Computed values

When monoclinic Mg$_{2}$Ta$_{2}$O$_{7}$ (magnesium tantalum oxide) (space group #12) is calculated with DFT (PBEsol), the ε(0) is 14.0.

Experimentally, unstrained C (diamond, Fd-3m) has a static permittivity of 5.68 (at 1 GHz). We ran r2SCAN meta-GGA on cubic C (space group #227) ([001]–[110] shear strain: +2.25%) and found that its ε(0) is 5.8.

When SrNbNO2 (space group P4mm) (+4.5% shear strain between [100] and [001]) is calculated with r2SCAN meta-GGA, the ε(0) is 22.6.

We ran r²SCAN+D3(BJ)-ATM on trigonal Al$_{2}$WO$_{6}$ (aluminum tungsten oxide) (space group #162) (biaxial ε$_{∥}$ = -2.4%, (0001) plane) and found that its ε(0) is 20.9.

We ran N12 on cubic Cl6 K2 Si1 (space group #225) and found that its ε(0) is 8.5.

We ran DFT (PBEsol) on rhombohedral As1 O3 Sc1 (space group #160) (constrained to the YAsO$_{3}$ lattice) (remark: doubtful: two programs disagree under PBEsol) and found that its ε(0) is 26.2.

When monoclinic Fr2 Ga2 O1 P2 (space group #12) is calculated with DFT (PBEsol) (remark: doubtful), the ε(0) is 12.7.

When rhombohedral NaGaO$_{2}$ (sodium gallium oxide) (space group #166) ((0001) in-plane biaxial strain of +3%, no out-of-plane cell relaxation) is calculated with r2SCAN meta-GGA, the ε(0) is 12.5.

When cubic SrCa$_{3}$O$_{4}$ (strontium calcium oxide) (space group #221) ((001) in-plane biaxial strain of +3%, no out-of-plane cell relaxation) is calculated with r2SCAN meta-GGA, the ε(0) is 27.9.

When Ca2Mg2SeS3 (space group Amm2) is calculated with DFT-LDA, the ε(0) is 21.8.

We ran DFT (PBEsol) on AlBP2 (space group R3m) (+1.2% shear strain between [1-100] and [0001]) and found that its ε(0) is 11.0.

When trigonal Ba$_{2}$CaSe$_{3}$ (barium calcium selenide) (space group #164) is calculated with DFT (PBEsol), the ε(0) is 13.4.

We ran DFT (PBEsol) on tetragonal Ca5 Se4 Te1 (space group #87) and found that its ε(0) is 12.6.

When Be4Si3CN8 (space group C2) (-3.6% uniaxial strain along [001]) is calculated with r²SCAN+D3(BJ), the ε(0) is 8.3.

We ran r²SCAN+D4 on rhombohedral Al1 B3 Ga1 N5 (space group #160) (biaxial ε$_{∥}$ = +1.5%, (0001) plane) and found that its ε(0) is 10.3.

We ran DFT (PBEsol) on hexagonal Al5 C3 N1 (space group #186) ([11$\bar{2}$0] axis strained by +1%, remaining dimensions unchanged) and found that its ε(0) is 15.6.

We ran r2SCAN meta-GGA on trigonal Mg$_{2}$CdZn$_{3}$O$_{6}$ (magnesium cadmium zinc oxide) (space group #156) (biaxial ε$_{∥}$ = +1.6%, (10$\bar{1}$0) plane) and found that its ε(0) is 21.2.

We ran r²SCAN+D3(BJ) on tetragonal As2 Br1 I1 Zn4 (space group #82) and found that its ε(0) is 13.4.

Experiment gives La2S3 (phase not stated) a static permittivity of 19.6 (at 1 kHz). We ran DFT (PBEsol) on rhombohedral La$_{2}$S$_{3}$ (lanthanum sulfide) (space group #148) and found that its ε(0) is 14.6.

We ran DFT (PBEsol) on rhombohedral NaBiHf$_{2}$O$_{6}$ (sodium bismuth hafnium oxide) (space group #146) and found that its ε(0) is 30.6.

We ran PBEsol+U+D4 on hexagonal Ba1 Mg1 O1 S1 (space group #186) and found that its ε(0) is 9.6.

We ran r2SCAN meta-GGA on monoclinic MgV$_{2}$O$_{6}$ (magnesium vanadium oxide) (space group #12) (-2.4% [100] uniaxial strain) (remark: doubtful: a label or description may not fit the structure that was computed) and found that its ε(0) is 11.6.

We ran DFT (PBEsol) on rhombohedral Cs$_{4}$ZnP$_{2}$ (cesium zinc phosphide) (space group #166) (remark: doubtful) and found that its ε(0) is 9.5.

We ran DFT (PBEsol) on BaYAgTe3 (space group Cmcm) (remark: doubtful) and found that its ε(0) is 17.9.